DFT results

Al₇BN₈ (Cm), Gd at the B position (GdB), chemically ordered alloy; HSE06 (remark: this charge state isn't settled); distance from the Gd atom to its nearest neighbour, N (charge 0): 2.22 Å; displacement of the Gd atom from the lattice site (charge 0): 0.17 Å; distance from the Gd atom to its nearest neighbour, N (charge -2): 2.20 Å; displacement of the Gd atom from the lattice site (charge -2): 0.14 Å